Sc2InN3 in P-3m1 | PBEsol (remark: doubtful: it includes the strain energy of another functional's geometry) | energy relative to the C2/m order with 44% unlike pairs -5.219 meV/atom